First-principles data

P_Si at the a-Ti₀.₅₀Si₀.₅₀/Si interface (wide sample 6, layer 1, site 5, nearest neighbors: 1 Ti, 4 Si) by HSE06 (VASP, unrelaxed) -> segregation energy with respect to a bulk site -0.48 eV, change in electron Schottky barrier height -0.118 eV